Pt4Ni2Ge3 in Amm2 (+1% uniaxial strain along [001], other dimensions held) was studied in PET-OMat-S (machine-learned potential) (remark: doubtful: a control may not isolate what it is meant to, or may not be quite as described), where its elastic strain energy equals 0.969 meV/atom and its applied uniaxial stress (σ > 0 for tension) equals 2.053 GPa.
Within SevenNet-l3i5 (machine-learned potential), L12 MnNi3 in Pm-3m (-0.75% (001) biaxial strain) is found to have an elastic strain energy of 0.771 meV/atom and a direction-averaged in-plane stress σip (positive for tension) of -1.483 GPa.
Within PBE, clinopyroxene CaMgSi2O6 (uniaxial [010] strain of -1.5%) is found to have an elastic strain energy of 1.098 meV/atom and an applied uniaxial stress (σ > 0 for tension) of -2.019 GPa.
Mg2ZnO3 in I4/mmm (+1.5% biaxial strain parallel to (001), zero out-of-plane strain) was studied in rigid-ion Morse (force field), where its elastic strain energy equals 5.059 meV/atom and its direction-averaged in-plane stress σip (positive for tension) equals 5.496 GPa.
Within MACE-MPA-0 (machine-learned potential), CoNi in P4/mmm (+1.5% (001) biaxial strain) is found to have an elastic strain energy of 3.837 meV/atom and a direction-averaged in-plane stress σip (positive for tension) of 3.551 GPa.
YPaO4 in I41/amd (+3% biaxial strain in the (001) plane) was studied in MACE-MPA-0+D3(BJ) (machine-learned potential), where its elastic strain energy equals 29.91 meV/atom and its direction-averaged in-plane stress σip (positive for tension) equals 11.90 GPa.
Within MACE-MPA-0 (machine-learned potential), Pt2NiCu3 in P-3m1 (+2% (0001) biaxial strain) is found to have an elastic strain energy of 10.54 meV/atom and a direction-averaged in-plane stress σip (positive for tension) of 5.976 GPa.
CoNi2 in P-3m1 (+6.75% shear strain between [1-100] and [0001]) was studied in PET-OMat-S (machine-learned potential), where its elastic strain energy equals 11.53 meV/atom and its τ equals 4.802 GPa.